Y<sub>6</sub>AsTe<sub>5</sub> (space group C2/m, #12) by r2SCAN+rVV10 => colour CIELAB (L*) 50, colour CIELAB (a*) 12, colour CIELAB (b*) 0.00, colour CIELAB (C*) 12
SnAu<sub>3</sub>Ag<sub>7</sub> (space group P3m1, #156) by DFT-r2SCAN => colour CIELAB (L*) 90, colour CIELAB (a*) -2, colour CIELAB (b*) 14, colour CIELAB (C*) 14
Au<sub>6</sub>Pt<sub>6</sub>Sr (space group Immm, #71) by DFT-r2SCAN => colour CIELAB (L*) 81, colour CIELAB (a*) 1, colour CIELAB (b*) 3, colour CIELAB (C*) 3
NbTi<sub>3</sub>C (space group C2/m, #12) by DFT-r2SCAN => colour CIELAB (L*) 78, colour CIELAB (a*) 1, colour CIELAB (b*) 4, colour CIELAB (C*) 4
HfTi2Mo (space group Immm) by DFT-r2SCAN => colour CIELAB (L*) 79, colour CIELAB (a*) -2, colour CIELAB (b*) 1, colour CIELAB (C*) 2
Nb2RhPt6 (space group C2/m) by DFT-r2SCAN => colour CIELAB (L*) 81, colour CIELAB (a*) 2, colour CIELAB (b*) -3, colour CIELAB (C*) 4
Sc<sub>4</sub>GeAs<sub>3</sub> (space group Pm-3m, #221) by DFT-r2SCAN => colour CIELAB (L*) 67, colour CIELAB (a*) 1, colour CIELAB (b*) -3, colour CIELAB (C*) 3
TlLu<sub>3</sub>N (space group Pm-3m, #221) by DFT-r2SCAN => colour CIELAB (L*) 77, colour CIELAB (a*) 3, colour CIELAB (b*) 5, colour CIELAB (C*) 5
Sn<sub>2</sub>Cu (space group I4/mcm, #140) by DFT-r2SCAN => colour CIELAB (L*) 92, colour CIELAB (a*) 0.00, colour CIELAB (b*) 1, colour CIELAB (C*) 1
SmOs4B4 (space group P4_2/n, tetragonal) by DFT-r2SCAN => colour CIELAB (L*) 75, colour CIELAB (a*) 0.00, colour CIELAB (b*) 1, colour CIELAB (C*) 1
Y2TaRh4Ge3 (space group P-4m2) by DFT-r2SCAN => colour CIELAB (L*) 74, colour CIELAB (a*) 1, colour CIELAB (b*) 0.00, colour CIELAB (C*) 1
Al<sub>2</sub>Au<sub>4</sub>Cu<sub>3</sub> (space group C2/m, #12) by DFT-r2SCAN => colour CIELAB (L*) 85, colour CIELAB (a*) 3, colour CIELAB (b*) 8, colour CIELAB (C*) 8